DFT results

RuIr2 in P-3m1, 193Ir Mössbauer spectrum / r2SCAN / ΔEQ(Ir): 0.22 mm/s / electric field gradient Vzz at Ir: 1.42 ×10²¹ V/m² / Ir-site field-gradient asymmetry parameter: 0.00
orthorhombic La5Ir2In2 in Cmce, 193Ir Mössbauer parameters / r2SCAN / ΔEQ(Ir): -5.98 mm/s / electric field gradient Vzz at Ir: -37.0 ×10²¹ V/m² / Ir-site field-gradient asymmetry parameter: 0.54
tetragonal V3IrPt2 in P4/mmm, 193Ir Mössbauer parameters / r2SCAN / ΔEQ(Ir): 1.10 mm/s / electric field gradient Vzz at Ir: 7.16 ×10²¹ V/m² / Ir-site field-gradient asymmetry parameter: 0.00
Ruddlesden-Popper Sr2TiO4, antisite titanium on the strontium sublattice (Ti_Sr), in the growth that favours it most / r2SCAN with HSE06 band edges (remark: further charges may be stable) / midgap formation energy: -1.56 eV
SrOs2P2 in I4/mmm / r2SCAN / absolute value of the nuclear quadrupole coupling constant of osmium: 485 MHz / frequency of the uppermost Os NQR line: 242 MHz
orthorhombic CaRh in Cmcm / r2SCAN+SOC / MAE/V: 0.042 MJ/m³ / magnetic anisotropy energy (MAE): 0.021 meV per magnetic atom
ScMgRu4Ga2 in P4/mmm / r2SCAN+SOC / m_orb(Ru) for M ∥ c: 0.060 Bohr magnetons / orbital moment of Ru for a-axis magnetisation: 0.061 Bohr magnetons
P-3m1 PtS2(0001) on R-3m TlBiS2(0001) / r2SCAN+rVV10 with HSE06 band edges (remark: this method missed its lab check) / conduction-band edge of PtS2 above that of TlBiS2: -0.14 eV
edgarbaileyite (Hg6Si2O7), chlorine on the oxygen site (Cl_O), site 8j at 0.19 0.18 0.26, in equilibrium with the phases into which the crystal would decompose / r2SCAN with HSE06 band edges / formation energy (charge +1, Fermi level at VBM): 1.08 eV
beta-AgAlO2, silicon on the aluminum site (Si_Al), in equilibrium with the phases into which the crystal would decompose / r2SCAN with HSE06 band edges (remark: further charges may be stable) / formation energy (charge 0, Fermi level at VBM): 0.99 eV
tetragonal Ca2IrCu3Ge4 in P-4m2 / r2SCAN / absolute value of the nuclear quadrupole coupling constant of iridium: 152 MHz / frequency of the uppermost Ir NQR line: 75.9 MHz
orthorhombic Ca3Fe2N4 in Imm2 / r2SCAN+SOC / m_orb(Fe) for M ∥ c: 0.027 Bohr magnetons / μ_orb of Fe (spins ∥ b): 0.036 Bohr magnetons
TiCrB4 in Immm / r2SCAN+SOC / orbital moment of Ti for a-axis magnetisation: -0.009 Bohr magnetons / orbital moment of Cr for a-axis magnetisation: -0.013 Bohr magnetons / m_orb(Cr) for M ∥ c: -0.008 Bohr magnetons
film of Co2Al9(101) [P21/c] on TaSi2(0001) [P6422] / r2SCAN+rVV10 (remark: the work of separation and contact potential missed their lab checks) / work function of Co2Al9 minus that of TaSi2: 0.06 eV
melt-quenched amorphous In0.1Te0.57Se0.33 / r2SCAN / static k value: 26.984
rhombohedral Mg2Ir3Ge in R-3m / r2SCAN / shear modulus: 69.5 GPa / Young's modulus E: 185 GPa / lateral contraction ratio ν: 0.33 / bulk modulus under hydrostatic loading: 184 GPa / universal anisotropy factor AU: 0.80 / K/G: 2.65